Computed values

Within r2SCAN, MgVSiO4 (Imma) is found to have a D_calc of 4.11 g/cm³, an energy above the convex hull of competing phases of 30 meV atom⁻¹ and a cohesion energy of 6.02 eV/atom.
Within r2SCAN+rVV10, CoGeS4 (P2/m) is found to have a D_calc of 4.31 g/cm³, an energy above the convex hull of competing phases of 120 meV atom⁻¹, a cohesion energy of 3.89 eV/atom and a density of states at the Fermi level of 0.39 per eV per atom.